DFT results

GGA-PBEsol gives SnPb2STe2 (P-3m1) a formation energy from the elements of -0.4 eV atom⁻¹.

HSE predicts that CaRhMnSi2 (I-4m2) (remark: doubtful) has a formation energy from the elements of -0.7 eV atom⁻¹.